Crystal; Space group; System; Functional; Result
NbS2; R-3m; -; r²SCAN+rVV10; theoretical 1L band gap 0.00 eV
MnSrBaSe3; Pnma; (100) facet, Sr-terminated, with Se, Ba, Se, Mn and Se beneath; r²SCAN+rVV10; "empty surface state depth below EC 0.41 eV; average surface stress (fxx + fyy)/2 (positive in tension) -0.3 N/m"
Co2GdGe2; I4/mmm; (001) facet, Ge-terminated, with 2 Co beneath and, on the other side, Gd-terminated, with Ge beneath; DFT-r2SCAN; "mean surface excess energy per unit area 1.44 J/m²; tensile surface stress averaged over both faces and all in-plane directions 0.1 N/m"
Ca8SrAs6; R-3; calcium vacancy defect, 6c site at fractional coordinates (0, 0, 0.33), growth optimized for forming this defect; r²SCAN+rVV10 with HSE06 band edges; formation energy with the Fermi level at midgap 0.99 eV